Simulation summary

[PBEsol] monoclinic AlGaSb2O8 [Cm]: mixing enthalpy with respect to C2/m GaSbO4 and C2/m AlSbO4 = 3.164 meV atom⁻¹